{"formula": "In5P3AsSb", "sg": "Cm, #8", "case": "+2.25% (001) biaxial strain, out-of-plane dimension fixed", "xc": "r²SCAN", "ΔE vs. the undeformed cell [meV atom⁻¹]": 11.68, "mean in-plane stress (negative in compression) [GPa]": 2.824}